DFT results

compound, system, method, remark, result
amorphous indium gallium zinc oxide with an atomic ratio of In:Ga:Zn = 1:3:6, "Zn atom (bonded to 4 O at 1.91 to 2.11 Å), pristine, quenched model 2", LAK on r2SCAN geometries, "such values missed their lab check; a learned potential made the glass; the sign means little, as η is near 1", zinc-67 quadrupolar coupling C_Q 18.8 MHz
a-InGaZnO4 at a low density of 5.24 g/cm³, "Zn atom (bonded to 4 O at 1.91 to 2.18 Å), pristine, quenched model 3", r2SCAN with semicore states, such values missed their lab check; a learned potential made the glass, zinc-67 quadrupolar coupling C_Q 27.7 MHz
amorphous oxide of In and Zn in the atomic ratio 1:2, "Zn atom (bonded to 5 O; 3.61 Å from the defect) at an O vacancy holding two H (charge +2; as one H on metal and a hydroxyl; the missing O was bonded to 2 In and 2 Zn; nearest metals Zn at 1.9 Å, In at 2.0 Å, In at 2.3 Å, Zn at 3.0 Å and Zn at 3.5 Å)", DFT-r2SCAN, such values missed their lab check; a learned potential made the glass, zinc-67 quadrupolar coupling C_Q -17.8 MHz; EFG tensor asymmetry 0.28
amorphous indium gallium zinc oxide with an atomic ratio of In:Ga:Zn = 1:1:2, "Zn atom (bonded to 4 O; 3.64 Å from the defect) at an O vacancy holding two H (charge 0; as two H on metals; the missing O was bonded to 1 In, 1 Ga and 2 Zn; nearest metals In at 1.9 Å, Zn at 2.4 Å, Zn at 2.4 Å, Ga at 2.7 Å and Zn at 3.4 Å)", LAK on r2SCAN geometries, such values missed their lab check; a learned potential made the glass; includes a lasting rearrangement of the glass, zinc-67 quadrupolar coupling C_Q 27.5 MHz
amorphous indium gallium zinc oxide with an atomic ratio of In:Ga:Zn = 1:1:4, "Zn atom (bonded to 4 O; 2.61 Å from the defect) at an O vacancy (charge +2; the missing O was bonded to 2 Ga and 1 Zn; nearest metals Zn at 2.6 Å, Ga at 3.0 Å, Zn at 3.1 Å, Ga at 3.1 Å and In at 3.1 Å)", DFT-r2SCAN, such values missed their lab check; a learned potential made the glass; includes a lasting rearrangement of the glass, zinc-67 quadrupolar coupling C_Q 22.3 MHz; EFG tensor asymmetry 0.34
amorphous indium gallium zinc oxide with an atomic ratio of In:Ga:Zn = 3:1:2, "Zn atom (bonded to 5 O; to 3 O without the defect; 3.79 Å from the defect) at interstitial H (charge +1; as a hydroxyl; nearest metals Zn at 2.4 Å, In at 2.7 Å, In at 2.7 Å, In at 2.7 Å and Ga at 3.4 Å)", HSE06 on r2SCAN geometries, such values missed their lab check; a learned potential made the glass, zinc-67 quadrupolar coupling C_Q -40.3 MHz
amorphous oxide of In and Zn in the atomic ratio 1:3, "Zn atom (bonded to 4 O; 3.48 Å from the defect) at an O vacancy holding one H (charge -1; as H on metal; the missing O was bonded to 1 In and 3 Zn; nearest metals In at 1.4 Å, Zn at 1.8 Å, Zn at 2.1 Å, Zn at 2.7 Å and Zn at 3.3 Å)", HSE06 on r2SCAN geometries, "such values missed their lab check; a learned potential made the glass; it may ionize in a larger cell; metals trap two of the electrons, and in HSE06 such forms are almost never as stable as charge +1; the sign means little, as η is near 1", zinc-67 quadrupolar coupling C_Q -29.1 MHz
amorphous In-Ga-Zn oxide (In:Ga:Zn = 5:1:3), "Zn atom (bonded to 4 O; to 5 O without the defect; 3.11 Å from the defect) at interstitial H (charge -1; as H on metal; nearest metals Zn at 1.7 Å, In at 1.8 Å, Zn at 2.6 Å, Zn at 3.1 Å and Ga at 3.2 Å)", HSE06 on r2SCAN geometries, such values missed their lab check; a learned potential made the glass; usually not the lowest form at this charge, zinc-67 quadrupolar coupling C_Q -19.3 MHz